First-principles data

We ran PBEsol on MnFePtNi9 (P4mm) (remark: doubtful: it includes the strain energy of another functional's geometry) and found that its energy of mixing from Fe2PtNi9 and Mn2PtNi9 in the P4/mmm structure is -0.657 meV/atom.